Relaxed structures from a DFT study of interstitial O at the threading edge (a-type) dislocation in GaN (P63mc)

They can include metastable forms and reference structures, such as a clean host or a free molecule. Learned potentials proposed many of the starting structures, and made any amorphous part.

The defect in the dipole's cell (Ga340N340O), relaxed in r2SCAN:
681
Lattice="27.1054 0 -0.0001 1.511 27.6512 -0.0001 0 0 10.3674" pbc="T T T"
Ga 16.189 1.614 0
Ga 19.521 1.556 0
Ga 22.86 1.605 0
Ga 12.821 1.768 0
Ga 26.246 1.754 0
Ga 2.554 1.934 -0.001
Ga 9.428 1.945 -0.001
Ga 4.121 4.734 0.001
Ga 7.867 4.751 0.001
Ga 17.973 9.808 0.001
Ga 21.074 9.774 0.001
Ga 14.91 9.945 0.001
Ga 24.166 9.852 0.002
Ga 27.195 10.046 0.001
Ga 11.895 10.13 0.001
Ga 19.518 12.544 0.002
Ga 22.58 12.566 0.002
Ga 16.496 12.695 0
Ga 25.589 12.767 0
Ga 13.5 12.896 0.001
Ga 1.445 13.056 -0.001
Ga 10.526 13.123 0
Ga 4.452 13.265 -0.001
Ga 7.514 13.285 -0.001
Ga 21.038 15.253 0.003
Ga 18.051 15.423 0
Ga 24.02 15.468 0
Ga 15.076 15.664 0.001
Ga 26.983 15.767 0.001
Ga 12.079 15.863 0.003
Ga 2.897 15.973 0.002
Ga 9.046 16.014 0.003
Ga 5.969 16.055 0.002
Ga 19.645 18.084 0
Ga 22.417 18.102 0
Ga 16.726 18.413 0.008
Ga 25.334 18.475 0.008
Ga 13.697 18.605 0.004
Ga 1.274 18.683 0.004
Ga 10.622 18.747 0.004
Ga 4.379 18.796 0.003
Ga 7.506 18.816 0.003
Ga 18.829 21.122 0.001
Ga 23.231 21.146 0
Ga 15.563 21.29 0.006
Ga 26.511 21.337 0.006
Ga 12.333 21.449 0.002
Ga 2.659 21.49 0.002
Ga 9.116 21.543 0.001
Ga 5.893 21.559 0.001
Ga 21.032 23.699 0.003
Ga 17.531 23.895 0
Ga 24.541 23.915 0
Ga 14.145 24.077 -0.001
Ga 27.947 24.102 0
Ga 4.197 24.244 -0.001
Ga 10.809 24.228 -0.001
Ga 7.506 24.286 0
Ga 19.347 26.495 0.002
Ga 22.718 26.498 0.002
Ga 15.944 26.66 0.002
Ga 26.137 26.665 0.002
Ga 2.441 26.842 0.001
Ga 12.555 26.838 0.001
Ga 5.834 26.994 -0.001
Ga 9.176 26.992 -0.001
N 17.977 9.818 1.946
N 21.077 9.781 1.945
N 24.17 9.861 1.945
N 14.906 9.957 1.948
N 11.877 10.146 1.946
N 27.21 10.055 1.943
N 3.035 10.376 1.924
N 8.942 10.418 1.925
N 5.988 10.649 1.901
N 19.526 12.563 1.937
N 22.573 12.584 1.936
N 16.503 12.707 1.942
N 25.581 12.778 1.939
N 13.508 12.916 1.945
N 1.436 13.067 1.937
N 10.532 13.136 1.939
N 4.438 13.293 1.93
N 7.526 13.314 1.931
N 21.036 15.295 1.922
N 18.047 15.432 1.932
N 24.022 15.475 1.931
N 15.082 15.684 1.945
N 26.974 15.782 1.941
N 12.086 15.88 1.944
N 2.886 15.99 1.94
N 9.057 16.031 1.942
N 5.97 16.069 1.941
N 19.573 18.111 1.904
N 22.486 18.128 1.903
N 16.691 18.437 1.943
N 25.365 18.495 1.942
N 13.683 18.621 1.946
N 1.286 18.695 1.944
N 4.384 18.801 1.946
N 7.51 18.821 1.947
N 10.621 18.757 1.947
N 18.583 21.151 1.924
N 23.469 21.173 1.923
N 19.521 1.533 1.965
N 16.192 1.589 1.966
N 22.858 1.576 1.966
N 12.819 1.746 1.965
N 26.25 1.726 1.964
N 2.559 1.91 1.967
N 9.423 1.925 1.968
N 5.995 2.087 1.974
N 17.881 4.28 1.96
N 21.165 4.266 1.96
N 24.473 4.337 1.961
N 14.586 4.373 1.961
N 0.73 4.495 1.963
N 11.243 4.535 1.964
N 4.168 4.707 1.972
N 7.818 4.726 1.973
N 19.524 7.011 1.954
N 22.733 7.033 1.954
N 16.322 7.076 1.955
N 25.955 7.146 1.954
N 13.12 7.214 1.956
N 2.092 7.361 1.952
N 9.892 7.413 1.954
N 5.211 7.795 1.951
N 6.78 7.806 1.952
N 15.488 21.299 1.954
N 26.583 21.342 1.953
N 12.312 21.448 1.954
N 2.681 21.484 1.953
N 9.113 21.538 1.954
N 5.899 21.552 1.954
N 21.031 23.637 1.983
N 17.517 23.881 1.969
N 24.554 23.896 1.968
N 14.137 24.062 1.961
N 27.955 24.081 1.961
N 4.198 24.224 1.96
N 10.808 24.211 1.961
N 7.507 24.269 1.961
N 19.35 26.462 1.972
N 22.715 26.463 1.972
N 15.942 26.636 1.966
N 26.139 26.636 1.966
N 2.442 26.814 1.964
N 12.555 26.814 1.964
N 5.831 26.968 1.966
N 9.18 26.968 1.966
Ga 19.914 19.939 2.485
Ga 22.142 19.956 2.484
Ga 17.851 0.674 2.593
Ga 21.192 0.673 2.593
Ga 14.473 0.825 2.593
Ga 24.584 0.823 2.593
Ga 0.887 1 2.594
Ga 11.086 1.003 2.594
Ga 4.308 1.171 2.591
Ga 7.681 1.173 2.591
Ga 16.217 3.438 2.592
Ga 19.52 3.381 2.592
Ga 22.831 3.423 2.592
Ga 12.882 3.587 2.592
Ga 26.185 3.565 2.592
Ga 2.482 3.75 2.596
Ga 9.499 3.768 2.596
Ga 5.995 3.966 2.597
Ga 17.908 6.123 2.592
Ga 21.135 6.108 2.592
Ga 14.686 6.217 2.592
Ga 24.374 6.177 2.592
Ga 0.529 6.332 2.591
Ga 11.449 6.377 2.591
Ga 3.818 6.53 2.592
Ga 8.175 6.552 2.593
Ga 19.519 8.849 2.594
Ga 16.401 8.917 2.595
Ga 22.65 8.869 2.594
Ga 25.757 8.981 2.595
Ga 13.323 9.057 2.595
Ga 1.7 9.186 2.596
Ga 10.291 9.245 2.596
Ga 4.611 9.552 2.59
Ga 7.378 9.569 2.589
Ga 17.978 11.649 2.594
Ga 21.057 11.609 2.593
Ga 24.132 11.691 2.594
Ga 14.944 11.8 2.594
Ga 27.152 11.897 2.592
Ga 11.945 11.997 2.593
Ga 3.008 12.197 2.592
Ga 8.972 12.239 2.592
Ga 5.988 12.405 2.592
Ga 19.51 14.378 2.591
Ga 22.575 14.399 2.591
Ga 16.498 14.54 2.591
Ga 25.583 14.608 2.59
Ga 13.522 14.764 2.592
Ga 1.439 14.898 2.592
Ga 10.528 14.968 2.593
Ga 4.447 15.097 2.594
Ga 7.507 15.118 2.594
Ga 21.036 17.091 2.575
Ga 18.056 17.25 2.588
Ga 24.014 17.292 2.588
Ga 15.127 17.531 2.593
Ga 26.94 17.618 2.594
Ga 12.113 17.718 2.593
Ga 2.863 17.813 2.594
Ga 5.953 17.89 2.593
Ga 9.051 17.855 2.593
Ga 16.979 20.262 2.594
Ga 25.085 20.313 2.593
Ga 1.121 20.519 2.589
Ga 13.854 20.453 2.588
Ga 4.309 20.629 2.59
Ga 10.689 20.588 2.59
Ga 7.504 20.651 2.59
Ga 19.162 22.909 2.604
Ga 22.903 22.928 2.603
Ga 15.764 23.12 2.588
Ga 26.315 23.158 2.588
Ga 2.561 23.313 2.589
Ga 12.434 23.28 2.588
Ga 5.864 23.386 2.59
Ga 9.144 23.373 2.589
Ga 21.032 25.544 2.591
Ga 17.602 25.716 2.593
Ga 24.47 25.729 2.593
Ga 14.208 25.896 2.591
Ga 27.884 25.912 2.592
Ga 4.167 26.063 2.591
Ga 7.506 26.112 2.59
Ga 10.838 26.053 2.591
N 17.912 6.129 4.546
N 21.128 6.116 4.545
N 14.71 6.218 4.545
N 24.349 6.183 4.544
N 0.447 6.324 4.541
N 11.534 6.364 4.542
N 3.561 6.49 4.521
N 8.438 6.509 4.522
N 19.516 8.845 4.539
N 16.403 8.907 4.539
N 22.644 8.865 4.538
N 13.341 9.042 4.537
N 25.741 8.97 4.536
N 1.661 9.167 4.532
N 10.333 9.222 4.533
N 4.539 9.537 4.502
N 7.453 9.553 4.502
N 17.968 11.633 4.533
N 21.056 11.596 4.532
N 24.14 11.675 4.532
N 14.938 11.783 4.536
N 27.157 11.882 4.533
N 11.942 11.977 4.536
N 3.004 12.191 4.523
N 8.979 12.233 4.524
N 5.989 12.37 4.512
N 19.499 14.35 4.522
N 22.588 14.372 4.522
N 16.493 14.528 4.531
N 25.589 14.599 4.529
N 13.516 14.745 4.537
N 1.445 14.887 4.531
N 10.522 14.956 4.534
N 4.453 15.081 4.528
N 7.5 15.101 4.529
N 21.038 17.014 4.494
N 18.084 17.248 4.519
N 23.989 17.292 4.519
N 15.145 17.515 4.538
N 26.923 17.609 4.536
N 12.117 17.706 4.54
N 2.858 17.804 4.537
N 9.048 17.846 4.538
N 5.949 17.883 4.537
N 20.242 19.849 4.508
N 21.817 19.861 4.506
N 17.131 20.249 4.546
N 24.936 20.304 4.544
N 13.898 20.449 4.547
N 28.183 20.519 4.545
N 4.296 20.633 4.545
N 10.7 20.588 4.546
N 7.502 20.654 4.545
N 17.846 0.7 4.559
N 21.196 0.701 4.559
N 14.473 0.85 4.557
N 24.584 0.852 4.556
N 0.886 1.03 4.557
N 11.086 1.028 4.558
N 4.312 1.205 4.562
N 7.676 1.204 4.562
N 19.52 3.399 4.553
N 22.829 3.444 4.553
N 16.218 3.456 4.553
N 12.89 3.602 4.553
N 26.177 3.585 4.553
N 2.469 3.766 4.56
N 9.513 3.779 4.561
N 5.996 4.026 4.573
N 19.212 22.929 4.578
N 22.856 22.949 4.576
N 15.783 23.129 4.557
N 26.298 23.171 4.556
N 2.555 23.331 4.552
N 12.439 23.293 4.553
N 5.862 23.401 4.551
N 9.144 23.386 4.551
N 21.032 25.58 4.565
N 17.606 25.737 4.56
N 24.466 25.753 4.56
N 14.209 25.919 4.556
N 27.882 25.94 4.556
N 4.169 26.092 4.556
N 7.505 26.134 4.555
N 10.834 26.077 4.557
Ga 4.885 7.713 5.086
Ga 7.111 7.728 5.087
Ga 16.189 1.614 5.183
Ga 19.521 1.555 5.184
Ga 22.859 1.604 5.183
Ga 12.822 1.768 5.183
Ga 26.246 1.753 5.183
Ga 2.554 1.934 5.183
Ga 9.428 1.945 5.183
Ga 5.995 2.121 5.18
Ga 17.882 4.294 5.182
Ga 21.162 4.282 5.182
Ga 14.592 4.386 5.18
Ga 24.465 4.354 5.18
Ga 0.71 4.509 5.178
Ga 11.264 4.544 5.178
Ga 4.121 4.734 5.184
Ga 7.867 4.751 5.185
Ga 19.522 7.015 5.182
Ga 22.72 7.037 5.181
Ga 16.334 7.077 5.181
Ga 25.911 7.147 5.179
Ga 13.167 7.21 5.179
Ga 1.945 7.352 5.179
Ga 10.043 7.4 5.18
Ga 17.973 9.808 5.185
Ga 21.074 9.774 5.185
Ga 14.91 9.945 5.184
Ga 24.165 9.852 5.185
Ga 27.195 10.046 5.184
Ga 11.895 10.131 5.184
Ga 3.013 10.374 5.179
Ga 8.968 10.415 5.179
Ga 5.99 10.573 5.168
Ga 19.518 12.544 5.185
Ga 22.58 12.566 5.185
Ga 16.496 12.695 5.184
Ga 25.588 12.767 5.183
Ga 13.5 12.897 5.184
Ga 1.445 13.057 5.182
Ga 10.526 13.123 5.184
Ga 4.452 13.265 5.183
Ga 7.514 13.285 5.183
Ga 21.038 15.258 5.181
Ga 18.052 15.425 5.181
Ga 24.019 15.469 5.18
Ga 15.077 15.665 5.184
Ga 26.982 15.768 5.183
Ga 12.079 15.863 5.186
Ga 2.896 15.973 5.186
Ga 9.046 16.014 5.186
Ga 5.969 16.055 5.185
Ga 19.649 18.106 5.167
Ga 22.413 18.124 5.168
Ga 16.729 18.423 5.184
Ga 25.331 18.485 5.184
Ga 13.698 18.606 5.187
Ga 1.273 18.684 5.187
Ga 10.622 18.747 5.187
Ga 4.378 18.796 5.186
Ga 7.506 18.816 5.186
Ga 18.88 21.103 5.225
Ga 23.18 21.125 5.221
Ga 15.573 21.286 5.18
Ga 26.501 21.333 5.179
Ga 12.335 21.448 5.183
Ga 2.657 21.49 5.182
Ga 9.116 21.543 5.184
Ga 5.893 21.558 5.184
Ga 21.032 23.698 5.207
Ga 17.531 23.891 5.195
Ga 24.541 23.91 5.195
Ga 14.145 24.077 5.185
Ga 27.947 24.101 5.185
Ga 4.197 24.244 5.183
Ga 10.809 24.228 5.183
Ga 7.506 24.286 5.183
Ga 19.348 26.494 5.185
Ga 22.718 26.496 5.185
Ga 15.944 26.659 5.186
Ga 26.136 26.664 5.186
Ga 2.441 26.842 5.184
Ga 12.556 26.838 5.184
Ga 5.834 26.994 5.183
Ga 9.176 26.992 5.183
N 19.521 1.538 7.149
N 16.19 1.595 7.149
N 22.86 1.582 7.149
N 12.818 1.747 7.149
N 26.25 1.728 7.148
N 17.881 4.282 7.144
N 21.165 4.269 7.143
N 24.474 4.339 7.144
N 14.585 4.375 7.145
N 0.73 4.496 7.147
N 11.242 4.536 7.148
N 19.524 7.013 7.137
N 22.734 7.034 7.137
N 16.322 7.077 7.138
N 25.955 7.147 7.138
N 13.12 7.215 7.14
N 2.092 7.361 7.136
N 9.892 7.413 7.137
N 5.211 7.795 7.135
N 6.78 7.806 7.136
N 17.977 9.819 7.13
N 21.077 9.782 7.129
N 24.17 9.862 7.128
N 14.906 9.957 7.131
N 11.877 10.145 7.129
N 27.21 10.056 7.127
N 3.035 10.376 7.108
N 8.942 10.418 7.108
N 5.988 10.649 7.084
N 19.526 12.564 7.121
N 22.572 12.586 7.12
N 16.504 12.709 7.125
N 25.58 12.78 7.123
N 13.508 12.915 7.128
N 1.436 13.066 7.121
N 10.532 13.135 7.123
N 4.438 13.292 7.114
N 7.526 13.313 7.114
N 21.036 15.299 7.103
N 18.05 15.436 7.114
N 24.018 15.48 7.113
N 15.08 15.681 7.128
N 26.976 15.779 7.124
N 12.086 15.878 7.128
N 2.887 15.988 7.124
N 9.057 16.031 7.125
N 5.97 16.068 7.124
N 19.588 18.123 7.093
N 22.469 18.144 7.094
N 16.681 18.432 7.125
N 25.374 18.491 7.123
N 13.677 18.62 7.13
N 1.291 18.694 7.128
N 4.386 18.801 7.13
N 7.51 18.821 7.131
N 10.619 18.757 7.131
O 21.021 20.919 7.054
N 18.451 21.156 7.127
N 23.598 21.181 7.126
N 15.434 21.31 7.128
N 26.635 21.353 7.127
N 2.698 21.488 7.134
N 9.108 21.54 7.137
N 12.294 21.452 7.135
N 5.903 21.554 7.136
N 14.134 24.066 7.146
N 27.959 24.086 7.145
N 4.2 24.226 7.144
N 10.806 24.214 7.144
N 7.507 24.271 7.144
N 2.443 26.816 7.148
N 12.554 26.816 7.148
N 5.831 26.969 7.15
N 2.56 1.911 7.151
N 9.422 1.925 7.151
N 5.995 2.088 7.157
N 4.168 4.707 7.156
N 7.818 4.726 7.157
N 21.033 23.705 7.174
N 17.518 23.885 7.156
N 24.555 23.902 7.155
N 19.346 26.477 7.155
N 22.719 26.478 7.155
N 15.941 26.638 7.151
N 26.141 26.639 7.15
N 9.18 26.969 7.15
Ga 17.847 0.682 7.776
Ga 21.196 0.681 7.776
Ga 14.473 0.827 7.776
Ga 24.585 0.825 7.776
Ga 0.888 1.002 7.777
Ga 11.085 1.004 7.777
Ga 4.308 1.172 7.775
Ga 7.681 1.173 7.774
Ga 16.216 3.442 7.776
Ga 19.52 3.384 7.776
Ga 22.832 3.427 7.776
Ga 12.882 3.588 7.776
Ga 26.185 3.566 7.776
Ga 2.483 3.751 7.78
Ga 9.499 3.769 7.78
Ga 5.995 3.966 7.781
Ga 17.908 6.125 7.776
Ga 21.135 6.109 7.776
Ga 14.685 6.218 7.776
Ga 24.374 6.179 7.775
Ga 0.529 6.332 7.774
Ga 11.449 6.377 7.775
Ga 3.818 6.531 7.776
Ga 8.175 6.552 7.777
Ga 19.519 8.85 7.778
Ga 16.401 8.918 7.779
Ga 22.65 8.87 7.778
Ga 25.757 8.982 7.779
Ga 13.323 9.058 7.779
Ga 1.7 9.187 7.78
Ga 10.291 9.245 7.78
Ga 4.611 9.552 7.773
Ga 7.378 9.568 7.773
Ga 17.979 11.65 7.778
Ga 21.057 11.609 7.777
Ga 24.131 11.692 7.777
Ga 14.945 11.8 7.778
Ga 27.151 11.898 7.776
Ga 11.945 11.996 7.776
Ga 3.008 12.196 7.776
Ga 8.972 12.239 7.776
Ga 5.988 12.405 7.776
Ga 19.511 14.378 7.775
Ga 22.574 14.399 7.774
Ga 16.499 14.541 7.775
Ga 25.582 14.61 7.773
Ga 13.521 14.762 7.776
Ga 1.44 14.895 7.776
Ga 10.527 14.967 7.776
Ga 4.448 15.096 7.778
Ga 7.507 15.118 7.778
Ga 21.036 17.085 7.766
Ga 18.052 17.249 7.765
Ga 24.017 17.292 7.764
Ga 15.119 17.525 7.776
Ga 26.947 17.613 7.776
Ga 12.109 17.716 7.776
Ga 2.867 17.811 7.777
Ga 5.954 17.889 7.777
Ga 9.05 17.854 7.777
Ga 19.712 19.902 7.757
Ga 22.345 19.922 7.758
Ga 16.891 20.263 7.779
Ga 25.17 20.316 7.778
Ga 1.149 20.52 7.773
Ga 13.825 20.455 7.772
Ga 4.317 20.629 7.774
Ga 10.68 20.589 7.774
Ga 7.503 20.651 7.774
Ga 19.191 22.884 7.761
Ga 22.878 22.908 7.761
Ga 15.764 23.123 7.766
Ga 26.316 23.162 7.766
Ga 2.564 23.315 7.771
Ga 12.431 23.282 7.771
Ga 5.865 23.387 7.773
Ga 9.143 23.374 7.773
Ga 21.032 25.571 7.776
Ga 17.605 25.717 7.774
Ga 24.468 25.731 7.774
Ga 14.207 25.899 7.775
Ga 27.885 25.915 7.775
Ga 4.168 26.065 7.774
Ga 7.506 26.113 7.774
Ga 10.837 26.054 7.774
N 17.846 0.701 9.744
N 21.197 0.702 9.744
N 14.472 0.85 9.741
N 24.584 0.853 9.74
N 0.886 1.03 9.741
N 11.086 1.028 9.742
N 4.312 1.205 9.746
N 7.676 1.204 9.746
N 19.52 3.4 9.737
N 22.829 3.445 9.737
N 16.217 3.456 9.737
N 12.889 3.603 9.737
N 26.177 3.585 9.737
N 2.469 3.766 9.744
N 9.513 3.779 9.745
N 17.912 6.129 9.729
N 21.128 6.116 9.729
N 14.71 6.218 9.728
N 24.349 6.183 9.728
N 0.447 6.324 9.724
N 11.534 6.364 9.725
N 3.561 6.49 9.705
N 8.438 6.509 9.706
N 19.516 8.845 9.722
N 16.403 8.908 9.722
N 22.644 8.865 9.721
N 13.341 9.042 9.721
N 25.741 8.97 9.719
N 1.662 9.167 9.715
N 10.333 9.222 9.717
N 4.539 9.537 9.685
N 7.453 9.553 9.686
N 17.968 11.633 9.717
N 21.056 11.597 9.716
N 24.14 11.675 9.715
N 14.938 11.783 9.719
N 27.157 11.882 9.716
N 11.942 11.976 9.72
N 3.004 12.191 9.707
N 8.978 12.233 9.708
N 5.989 12.369 9.696
N 19.499 14.35 9.706
N 22.589 14.372 9.705
N 16.493 14.528 9.713
N 25.59 14.598 9.712
N 13.515 14.744 9.721
N 1.446 14.887 9.715
N 10.521 14.956 9.718
N 4.454 15.08 9.712
N 7.5 15.101 9.713
N 21.038 17.011 9.678
N 18.081 17.247 9.694
N 23.992 17.291 9.693
N 15.143 17.514 9.721
N 26.925 17.607 9.719
N 12.116 17.706 9.723
N 2.859 17.803 9.72
N 9.047 17.846 9.722
N 5.95 17.883 9.721
N 20.241 19.85 9.678
N 21.82 19.861 9.678
N 17.114 20.243 9.733
N 24.953 20.298 9.732
N 13.895 20.449 9.733
N 28.186 20.519 9.732
N 4.297 20.633 9.73
N 10.699 20.588 9.731
N 7.502 20.654 9.729
N 19.213 22.931 9.742
N 22.855 22.952 9.741
N 15.783 23.127 9.739
N 26.297 23.169 9.738
N 2.556 23.33 9.736
N 12.439 23.293 9.737
N 5.862 23.401 9.735
N 9.144 23.386 9.735
N 17.606 25.739 9.744
N 24.466 25.756 9.744
N 14.209 25.919 9.74
N 27.882 25.94 9.74
N 4.169 26.092 9.74
N 7.505 26.134 9.739
N 10.834 26.078 9.74
N 5.996 4.026 9.757
N 21.032 25.585 9.757
Ga 4.885 7.713 10.27
Ga 7.111 7.728 10.271
Ga 5.995 2.121 10.364
Ga 17.882 4.294 10.365
Ga 21.162 4.282 10.366
Ga 14.592 4.386 10.364
Ga 24.465 4.355 10.364
Ga 0.71 4.509 10.362
Ga 11.264 4.544 10.361
Ga 19.522 7.015 10.366
Ga 22.72 7.037 10.365
Ga 16.334 7.077 10.365
Ga 25.911 7.147 10.363
Ga 13.167 7.21 10.363
Ga 1.946 7.352 10.363
Ga 10.043 7.4 10.364
Ga 3.013 10.374 10.363
Ga 8.968 10.415 10.363
Ga 5.99 10.573 10.351
